crystal & symmetry & case & theory & result \\
\hline
In2Au3Pd2 & - & (100)-cut slab, roughly 9 angstroms thick, using the ordered phase's crystallographic axes, outermost palladium atoms replaced by silver & PBEsol & mean nearest-neighbour distance 2.776 Å; thickness between the outermost atoms 7.873 Å; substituent–host nearest-neighbor distance in the film 2.776 Å \\
Zn4Rh2GeSi & P-6m2, #187 & (11-20) facet, d_slab = 8.1 Å & r²SCAN & mean nearest-neighbour distance 2.436 Å; z_max − z_min of the slab's atomic positions 6.669 Å; minimum distance between any two atoms 2.237 Å \\
CdSn3Se4 & R-3m & (10-10) surface, 6.0 Å film & PBEsol & mean nearest-neighbour distance 2.678 Å; z_max − z_min of the slab's atomic positions 5.870 Å; minimum distance between any two atoms 2.508 Å \\
RhCo2Pt & I-4m2 & (100) surface, 7.4 Å film & r²SCAN & mean nearest-neighbour distance 2.551 Å; z_max − z_min of the slab's atomic positions 5.647 Å; minimum distance between any two atoms 2.532 Å \\
Cd4NaP3 & R-3m, #166 & (11-20) facet, d_slab = 10.8 Å & r²SCAN & mean nearest-neighbour distance 2.624 Å; z_max − z_min of the slab's atomic positions 9.255 Å; minimum distance between any two atoms 2.485 Å \\
Rh5V & - & (010)-cut slab, about 11 Å thick, with ruthenium in place of the outermost rhodium & PBEsol & mean nearest-neighbour distance 2.573 Å; thickness between the outermost atoms 9.213 Å; substituent–host nearest-neighbor distance in the film 2.517 Å \\
Nb3N2 & R-3c, #167 & (10-11) facet, d_slab = 6.5 Å & r²SCAN & mean nearest-neighbour distance 2.067 Å; z_max − z_min of the slab's atomic positions 5.346 Å; minimum distance between any two atoms 1.980 Å \\
VTi2Ge2 & P4/mbm, #127 & (100) facet, d_slab = 6.5 Å & r²SCAN & mean nearest-neighbour distance 2.564 Å; z_max − z_min of the slab's atomic positions 5.378 Å; minimum distance between any two atoms 2.548 Å \\
Sr3CaZn2 & P4/mmm & (110) surface, 10.9 Å film & r²SCAN & mean nearest-neighbour distance 3.315 Å; z_max − z_min of the slab's atomic positions 8.526 Å; minimum distance between any two atoms 3.142 Å \\
Co3Ru2 & - & (001)-cut slab, around 13 Å thick, {110} surface in the parent cubic setting, substitutional Ir on the outermost Ru sites & PBEsol & mean nearest-neighbour distance 2.434 Å; thickness between the outermost atoms 11.13 Å; substituent–host nearest-neighbor distance in the film 2.438 Å \\
PtCo & - & (001)-cut slab, about 7 Å thick, with rhodium in place of the outermost platinum & PBEsol & mean nearest-neighbour distance 2.503 Å; thickness between the outermost atoms 4.931 Å; substituent–host nearest-neighbor distance in the film 2.509 Å \\
NiCu3 & R-3m & (11-20) surface, 6.2 Å film & PBEsol & mean nearest-neighbour distance 2.414 Å; z_max − z_min of the slab's atomic positions 4.910 Å; minimum distance between any two atoms 2.311 Å \\
ScCo & Pm-3m & (110) surface, 6.5 Å film & r²SCAN & mean nearest-neighbour distance 2.656 Å; z_max − z_min of the slab's atomic positions 4.362 Å; minimum distance between any two atoms 2.625 Å \\
ZnRh5W4 & P4/mmm, #123 & (110) facet, d_slab = 7.8 Å & r²SCAN & mean nearest-neighbour distance 2.610 Å; z_max − z_min of the slab's atomic positions 6.323 Å; minimum distance between any two atoms 2.554 Å \\
Sc4BBr3Cl2 & C2/m, #12 & (010) facet, d_slab = 7.2 Å & r²SCAN & mean nearest-neighbour distance 2.424 Å; z_max − z_min of the slab's atomic positions 6.040 Å; minimum distance between any two atoms 2.193 Å \\
HfY2MgO6 & P21/c, #14 & (010) facet, d_slab = 11.3 Å & HSE06 & mean nearest-neighbour distance 2.070 Å; z_max − z_min of the slab's atomic positions 10.16 Å; minimum distance between any two atoms 1.934 Å \\